DFT results

r²SCAN run on MoTc3AlB4 in Pmm2 finished: density = 8.23 g/cm3, E_hull (compound itself excluded from the hull) = 31 meV atom⁻¹, atomization energy per atom = 6.32 eV/atom, electronic DOS g(E_F) = 0.40 per eV per atom
r²SCAN run on PbPtTe in P2₁3 finished: density = 11.85 g/cm3, atomization energy per atom = 4.01 eV/atom, electronic DOS g(E_F) = 0.191 per eV per atom
r²SCAN run on CsSb₃Te₂ in Cm finished: density = 5.51 g/cm3, E_hull (compound itself excluded from the hull) = 86 meV atom⁻¹, atomization energy per atom = 2.49 eV/atom
r2SCAN+rVV10 run on SnS₂ in Fd3̄m finished: density = 4.36 g/cm3, E_hull (compound itself excluded from the hull) = -84 meV atom⁻¹, atomization energy per atom = 3.73 eV/atom [measured: SnS2 (P-3m1): density = 4.5 g/cm³ (288 to 298 K), cohesive energy = 3.49 eV per atom (heats of formation)]
optB88-vdW run on gamma′-GaSe finished: density = 4.83 g/cm3 [measured: GaSe (hexagonal): density = 5.03 g/cm³ (300 K)]
r2SCAN+rVV10 run on MgZn3O4 in Pmn21 finished: density = 5.04 g/cm3, atomization energy per atom = 4.26 eV/atom
r²SCAN run on RbIn₄ in I4/mmm finished: density = 5.83 g/cm3, E_hull (compound itself excluded from the hull) = -36 meV atom⁻¹, atomization energy per atom = 2.31 eV/atom, electronic DOS g(E_F) = 0.33 per eV per atom
r²SCAN run on CaAg₃O₄ in Pm3̄n finished: density = 6.64 g/cm3, E_hull (compound itself excluded from the hull) = 12 meV atom⁻¹, atomization energy per atom = 3.72 eV/atom, electronic DOS g(E_F) = 0.35 per eV per atom
r2SCAN+rVV10 run on KNbCl₆ in R3 finished: density = 2.49 g/cm3, atomization energy per atom = 3.72 eV/atom
r2SCAN+rVV10 run on CrSeS in C2/m finished: density = 4.74 g/cm3, atomization energy per atom = 3.96 eV/atom
r2SCAN+rVV10 run on CsSiBr3 in R-3m finished: density = 3.42 g/cm3, atomization energy per atom = 3.08 eV/atom
r²SCAN run on BaHgO₂ in R3̄m finished: density = 6.44 g/cm3, E_hull (compound itself excluded from the hull) = -171 meV atom⁻¹, atomization energy per atom = 3.82 eV/atom